Calculated properties

| compound | system | method | isotropic ¹⁴N hyperfine coupling a [MHz] | axial ¹⁴N hyperfine coupling b (A∥ = a + 2b) [MHz] | quadrupole coupling eQVzz/h of ¹⁴N [MHz] | field-gradient asymmetry η | net spin on the atom (in its Voronoi cell) [electrons] | net s spin on the atom (in its PAW sphere) [electrons] |
|---|---|---|---|---|---|---|---|---|
| beta-Si3N4 | gold-on-silicon substitution (Au_Si), charge +1, spin 1, about C1 symmetry, nucleus: N with 2 Si at 1.74 to 1.75 Å and 1 Au at 2.04 Å, 2.98 Å from the atom with the most spin | HSE06 | 5.42 | 4.13 | 4.89 | 0.80 | 0.143 | 0.006 |